First-principles data

HgMn2Mg3Te6 (P3m1) | mTASK (remark: not the ground state) | computed bandgap energy 1.38 eV
Ge2N2O (Cmc21), +1.6% biaxial (001) strain at constant perpendicular cell length | PBEsol | strain energy 4.564 meV/atom | average in-plane stress (σxx + σyy)/2 (tensile > 0) 3.297 GPa
MgHg2Be2ZnS6 (Cm) | HSE06 (remark: doubtful: it includes the strain energy of another functional's geometry) | ΔH_mix relative to MgHg2Zn3S6 (Cm) and MgHg2Be3S6 (Cm) 4.001 meV/atom
In5ZrMg2 (C222) | PBEsol (remark: doubtful: the cell and its end members may not have kept one structure) | ΔH_mix relative to MgZr3 (I4/mmm) and MgIn3 (I4/mmm) -76.10 meV/atom
CsCl-type FeSi | HSE06 | mean atomic volume 10.0 Å^3/atom
zinc-blende MgSe | HSE06 | computed bandgap energy 3.64 eV; vs experiment: band gap = 4.05 eV (zinc blende, 300 K)
Pb3Ge3Si2 (Pmm2) | WC (remark: doubtful: it includes the strain energy of another functional's geometry) | formation energy 0.29 eV per atom
Ta2VCN2 (Pm) | PBEsol | lowest optical phonon frequency at Γ (imaginary shown as negative) 130.6 cm^-1 | electron-phonon interaction constant lambda 0.365 | electron mean free path (EMFP) at 300 K 7.207 nm
AgCuAl2Se4 (I-4) | rev-vdW-DF2 (remark: without LO-TO splitting) | highest optical phonon frequency at Γ 351 cm^-1
MgBeZn2O4 (I-42m) | DD-PBE0 | computed bandgap energy 4.77 eV
CaGe3S4 (Pm), -1.2% biaxial strain in the (010) plane | rVV10 (remark: without LO-TO splitting) | highest optical phonon frequency at Γ 274 cm^-1
Al2CuNiPt2 (R3m) | r2SCAN | density of states within about 0.2 eV of the Fermi energy 0.466 states/eV per atom
La2AsSe (P4/mmm) | SevenNet-0 (machine-learned potential) | G_VRH 24.47 GPa | polycrystalline Young's modulus (Hill) 65.68 GPa | elastic constant C11 99.95 GPa | elastic constant C12 71.89 GPa | elastic constant C13 34.35 GPa | elastic constant C33 143.1 GPa
CGe3Si (Imm2) | PBEsol | density of states within about 0.2 eV of the Fermi energy 0.099 states/eV per atom | G_VRH 62.19 GPa | polycrystalline Young's modulus (Hill) 154.2 GPa | Voigt-Reuss-Hill Poisson ratio ν_VRH 0.240 | empirical-model Hv 9.390 GPa | longitudinal sound speed in the polycrystalline material 6.088 km s⁻¹
Hg4SSe2Te (P-4m2) | PBEsol | elastic constant C44 20.72 GPa | Voigt-Reuss-Hill Poisson ratio ν_VRH 0.372 | longitudinal sound speed in the polycrystalline material 2.964 km s⁻¹ | polycrystalline transverse sound velocity 1.338 km s⁻¹ | elastic-constant Debye temperature TD 145.5 K
PdCu2Sn2 (P-6m2) | PBEsol (remark: without LO-TO splitting) | highest optical phonon frequency at Γ 231 cm^-1
W2RuNi (I4/mmm), on the lattice of W2RuPt | r2SCAN | magnetic moment 0.00 μ_B/atom
ZrGeO4 (Cmmm) | PBEsol | lowest optical phonon frequency at Γ (imaginary shown as negative) 122.9 cm^-1 | mean high-frequency relative permittivity 4.936 | long-wavelength index of refraction (isotropic average) 2.222
La2C2SO (Cm) | r2SCAN | ρ_calc 4.588 g/cm^3 | average distance from each atom to its closest neighbor 2.126 Å | average nearest-neighbor distance around O (CN = 4) 2.574 Å | average nearest-neighbor distance around S (CN = 4) 2.852 Å
AgMo (Amm2) | HSE06 | computed bandgap energy 0.00 eV
BiRa4P3H4 (R3m) | r2SCAN | ρ_calc 5.717 g/cm^3 | average distance from each atom to its closest neighbor 2.022 Å | a 10.43 Å | c 11.20 Å | average Bi-site bond length (first coordination sphere) 1.831 Å
V2TaC (Cmcm) | SevenNet-l3i5 (machine-learned potential) | mean atomic volume 11.7 Å^3/atom
Cu2ZnMg3Sr6 (Cmmm) | PBEsol | formation energy -0.01 eV per atom
YPd2Al (P63/mmc), at 9 GPa | HSE12 (remark: without LO-TO splitting) | highest optical phonon frequency at Γ 316 cm^-1